RPBE on rescaled r2SCAN geometries predicts that an extra H atom in amorphous Cu50Zr50 (in one cell, at the highest saddle of the easiest endless path, with nearby atoms Zr 1.91, Zr 1.92, Zr 1.92 Å away, without zero-point energy) (remark: the same calculation in r2SCAN missed its lab check on diffusion barriers; for H in metallic glasses such barriers are mostly above the measured ones; a learned potential made the glass) has an activation energy for permeation per atom relative to H2 gas of -0.19 eV and an E_a for diffusion of 0.58 eV.
RPBE-D3//r2SCAN+rVV10 predicts that trisilylamine adsorbed on amorphous SiO2 with 4.1 OH per nm² (coverage 0.69 per nm², intact) (remark: the same calculation in r2SCAN+rVV10 missed its lab check; one small patch, and a learned potential made the glass; the surface is metastable, as it has a lower form) has an E_ad (negative values indicate attraction to the surface) of -0.66 eV.
DFT (LDA) gives polar orthorhombic (Pca21) Hf0.5Zr0.5O2 with La on 6.25% of the cation sites and compensating vacancies on 1.56% of the O sites ((111) film at -2% biaxial strain, one quasi-random Hf15Zr15La2O63 cell, uniform polarization reversal with the polar and spacer layers swapping roles) (remark: not checked against measurements) an energy offset of the reversed-polarization state from the starting state, without dopant migration of 33.4 meV per formula unit and a half the switched polarization along c of 53.9 μC/cm².
DFT-r2SCAN predicts that Ge on Pt's site in PtSi (Pnma) (remark: not checked against measurements; the crystal distorts easily, so it may depend on the cell) has a relative formation energy of Ge (most stable site = 0) under extreme Pt-rich conditions, at which a native defect forms at no energy cost of 2.56 eV, a relative formation energy of Ge (most stable site = 0) under extreme Si-rich conditions, at which a native defect forms at no energy cost of 1.45 eV and a formation energy relative to the most stable Ge site, at the midpoint of the chemical potential range of 2.00 eV.
LC-ωPBE-D3(BJ)/SMD//B3LYP-D4 with no outer waters predicts that the aqueous conversion of [Hf(HO2)2(O2)(OH)2]²⁻ (distorted pentagonal bipyramidal, singlet, ligand bound by 4 O and 1 OH, protonated at O and coordinated O) to [Hf(HO2)3(OH)3]²⁻ (pentagonal bipyramidal, singlet, ligand bound by 3 O and 1 OH, protonated at O ×2 and coordinated O) (balanced by liquid water; ligand, in any protonation state: peroxide) (remark: not checked against measurements) has a standard free energy change ΔG° at 25 °C of 15.2 kJ/mol.
DFT-PBEsol predicts that a surface Ca vacancy on Ca-terminated Al2Ca(311) (C15 structure) (most stable bulk-truncated termination) (remark: the same calculation in r2SCAN missed its lab check on pure metals' adatoms; its lowest form is Al vacancy plus Al on Ca's site; a lower path may exist; this ideal face wouldn't be stable in equilibrium) has a hopping barrier along [0-11] of 1.21 eV, a ΔE_f + ΔE_m for diffusive transport along [0-11], stoichiometric crystal at 300 °C of 2.18 eV and a barrier height for diffusion in the [0-11] direction (lowest metastable state on the path taken as zero) of 1.10 eV.
transition-state theory on optB88-vdW//r2SCAN+rVV10 gives the reaction Hf(MeCp)2Me(OMe) → C14H19HfO* + H* (by C-H scission; Hf(MeCp)2Me(OMe) = methoxo(methyl)bis(methylcyclopentadienyl)hafnium) at a full inhibitor layer of acetic acid (bound by AcOH → C2H3O2* + ½ H2; 7.6 per nm²) on bare Ru(0001) (1.57 nm² cell, gas at 10 Pa) (remark: not checked against measurements; from a constrained structure, not a true saddle; the final products' energy is unknown; the inhibitors move aside, over an unknown barrier; with estimated vibrations) a log10 of the site-normalized net reaction rate in s⁻¹ at 150 °C, with competing channels neglected of -47.1, a log10 of the site-normalized net reaction rate in s⁻¹ at 250 °C, with competing channels neglected of -39.0 and a log10 of the site-normalized net reaction rate in s⁻¹ at 350 °C, with competing channels neglected of -33.4.
r2SCAN + a Boltzmann size-effect model gives hexagonal Ni3Sn ((11-20) single crystal, in-plane transport perpendicular to [0001], fully diffuse surface scattering (p = 0)) (remark: not checked against measurements; its bulk resistivity comes from a calculation that missed its lab check) a thin-film resistivity at 295 K and 5 nm thickness of 37.4 μΩ cm, a thin-film resistivity at 295 K and 10 nm thickness of 27.2 μΩ cm and a thin-film resistivity at 295 K and 20 nm thickness of 21.9 μΩ cm.
r2SCAN ΔSCF on r2SCAN+rVV10 geometries gives a Cl atom (bonded to Mo, and to Rh of the surface) of intact adsorbed MoO2Cl2 on adsorbate-free Rh (111) facet (adsorbate coverage of 1.01 per nm²) (remark: its lab check passed, but had no case like this; at best metastable, as a reacted form is lower) a Cl 2p3/2 core-level binding energy relative to E_F (calibrated against one experimental peak) of 198.57 eV.
DFT-r2SCAN predicts that O interstitial in an amorphous In-Zn mixed oxide (In:Zn = 1:3 by moles of metal) (at a site where it rests at charge 0 as a peroxide ion, with O bonded to Zn at 1.99 Å, In at 2.20 Å, In at 2.52 Å, and O bonded to Zn at 1.95 Å, In at 2.14 Å, Fermi level at the conduction band minimum, against ½O2) (remark: a learned potential made the glass; not checked against measurements, and a related check on crystals missed; a single hole may be bound too weakly; one site in one model) has a ΔE_f (charge -1) of 0.54 eV.
harmonic transition-state theory on optB88-vdW//rev-vdW-DF2 gives the reaction SiCl3I* → SiCl3* + I* on Ni/Si-terminated NiSi(111) (remark: the same calculation in rev-vdW-DF2 missed its lab check on barriers) a log10 of the forward rate coefficient in s⁻¹ at 200 °C of 7.8, a log10 of the forward rate coefficient in s⁻¹ at 300 °C of 8.6, a log10 of the forward rate coefficient in s⁻¹ at 400 °C of 9.2, a log10 of the reverse reaction rate per site in s⁻¹ at unit coverages and 300 °C of -5.8 and a reactive sticking coefficient at 300 °C (log10) of -2.6.
r2SCAN+rVV10//rev-vdW-DF2 gives NiCp(NO) adsorbed on Al/Ni-terminated NiAl(110) (remark: the same calculation in rev-vdW-DF2 missed its lab check on binding energies) a harmonic Gibbs free energy of adsorption at 10 Pa and 200 °C of -1.17 eV, a harmonic Gibbs free energy of adsorption at 10 Pa and 300 °C of -0.90 eV and a harmonic Gibbs free energy of adsorption at 10 Pa and 400 °C of -0.62 eV.
DFT-r2SCAN gives Si on Ga's site in wurtzite GaN (P63mc) (in its lowest form at each charge) (remark: not checked against measurements) a lowest principal value of the elastic dipole tensor for q = +1, E_F = E_VBM (positive = expansive) of -7.9 eV, a second-largest principal value of the elastic dipole tensor P_ij at q = +1 with the Fermi level at the valence band edge (positive sign for expansion) of -4.9 eV and a most positive principal value of the elastic dipole tensor for charge state +1, Fermi level pinned at the VBM (positive for an expansive defect) of -4.9 eV.
HSE06 on r2SCAN geometries gives an O atom (bonded to 3 In; 3.71 Å from the defect) at an O vacancy (charge 0; the missing O was bonded to 1 In, 1 Ga and 1 Zn; nearest metals Zn at 1.6 Å, Ga at 1.8 Å, In at 2.5 Å, Zn at 2.6 Å and In at 3.1 Å) in amorphous InGaZnO4 of low density (5.24 g/cm³) (remark: such values missed their lab check; a learned potential made the glass) an oxygen-17 quadrupolar coupling C_Q of 4.95 MHz.
r2SCAN-D4//ωB97X-D3(BJ) predicts that the gas-phase dissociative ionization e⁻ + CF3CH2I → CH2ICF2⁺ + F + 2 e⁻ (parent molecule: 1,1,1-trifluoro-2-iodoethane) has a thermodynamic threshold energy at 0 K of 12.79 eV.
HSE06 on r2SCAN geometries predicts that a Zn atom (bonded to 4 O and 1 H; to 4 O without the defect; 2.08 Å from the defect) at interstitial H (charge -1; as H on metal; nearest metals Ga at 1.6 Å, Zn at 2.1 Å, In at 2.7 Å, Zn at 3.2 Å and Ga at 3.3 Å) in amorphous multicomponent oxide with In, Ga and Zn cations in a mole ratio of 1:3:6 (remark: such values missed their lab check; a learned potential made the glass; usually not the lowest form at this charge; includes a lasting rearrangement of the glass) has a ⁶⁷Zn quadrupole coupling constant (C_Q) of -24.0 MHz.